Task: estimate the r²SCAN with HSE06 band edges result for an arsenic vacancy defect (v_As) in BeSiAsP (Cc).
Answer: number of unpaired electrons per defect of charge +1 0.00, number of unpaired electrons per defect of charge 0 1 and number of unpaired electrons per defect of charge -1 0.00

Q: What does r²SCAN with HSE06 band edges give for a calcium vacancy defect (v_Ca) in InCa3P3 (Pnma) (4c (0.27, 0.25, 0.29)) (remark: further charges may be stable)?
A: The number of unpaired electrons per defect of charge +2 is 0.00, the number of unpaired electrons per defect of charge -1 is 1 and the number of unpaired electrons per defect of charge -2 is 0.00.

Q: What does r²SCAN with HSE06 band edges give for B vacancy in chalcopyrite CuBSe2 (I-42d)?
A: The number of unpaired electrons per defect of charge -1 is 0.00, the number of unpaired electrons per defect of charge -2 is 1 and the number of unpaired electrons per defect of charge -3 is 0.00.

Task: estimate the r²SCAN with HSE06 band edges result for Y on Na's site in NaYRuH6 (F-43m) (remark: further charges may be stable).
Answer: number of unpaired electrons per defect of charge +2 0.00 and number of unpaired electrons per defect of charge 0 2

Task: estimate the r²SCAN with HSE06 band edges result for antisite calcium on the barium sublattice (Ca_Ba) in WCaBa2O6 (I4/m).
Answer: number of unpaired electrons per defect of charge +2 0.00, number of unpaired electrons per defect of charge +1 1 and number of unpaired electrons per defect of charge 0 0.00

Q: What does r²SCAN with HSE06 band edges give for interstitial N in Ti3O3N2 (Cm)?
A: The number of unpaired electrons per defect of charge +5 is 0.00, the number of unpaired electrons per defect of charge +1 is 0.00, the number of unpaired electrons per defect of charge 0 is 1 and the number of unpaired electrons per defect of charge -1 is 0.00.

Task: estimate the r²SCAN+rVV10 with HSE06 band edges result for O on Sb's site in wurtzite AlSb (P63mc) (remark: further charges may be stable).
Answer: number of unpaired electrons per defect of charge +1 0.00, number of unpaired electrons per defect of charge -1 0.00 and number of unpaired electrons per defect of charge -2 1

Task: estimate the r²SCAN with HSE06 band edges result for Ba on In's site in Ba2InO3F (P4/nmm) (remark: further charges may be stable).
Answer: number of unpaired electrons per defect of charge 0 1 and number of unpaired electrons per defect of charge -1 0.00